Simulation summary

Bis(acetylacetonato)dioxomolybdenum adsorbed on a full inhibitor layer of aniline (bound by aniline → C6H6N* + ½ H2; 2.7 per nm²) on bare tungsten(110) (A = 1.48 nm² per cell) was studied in r²SCAN+rVV10 (remark: not checked against measurements), where its molecular adsorption energy (negative if bound) equals -3.11 eV.